Simulation summary

We ran TASK on an N(Ga)2(Al) dangling-bond defect near the interfaces of SiO2 with the polar faces of Al0.25Ga0.75N (1.1 Å into the Al0.25Ga0.75N from its (000-1) nitrogen-face interface with SiO2 (interface 2)) (remark: one site in one model; shallow levels aren't counted) and found that its stable charge state q at EF = EV (Al0.25Ga0.75N) is 0.00 e and its q(EF = E_CBM), Al0.25Ga0.75N is -1 e.

When a Ga dangling bond (backed by three N) with added Cl near the interface of Al2O3 on Al0.25Ga0.75N(0001) (0.8 Å into the Al0.25Ga0.75N from interface 1, the Ga face, (0001), of Al0.25Ga0.75N against Al2O3) is calculated with HISS (remark: one site in one model; shallow levels aren't counted; a lower structure may be missing; the passivant also bonds to other atoms), the stable charge state q at EF = EV (Al0.25Ga0.75N) is 2 e and the q(EF = E_CBM), Al0.25Ga0.75N is 0.00 e.

When an N vacancy near the interface of Si3N4 on polar Al0.25Ga0.75N surfaces (3.7 Å inside the a-Si3N4 layer, measured from interface 2 with the N-face (000-1) of Al0.25Ga0.75N, site bonded to 3 Si atoms) is calculated with DFT (r2SCAN) (remark: one site in one model; shallow levels aren't counted; includes a wider rearrangement of the stack; the carrier is trapped on other atoms nearby; the defect moves or rebonds away from this site), the stable charge state q at EF = EV (Al0.25Ga0.75N) is 3 e and the q(EF = E_CBM), Al0.25Ga0.75N is -1 e.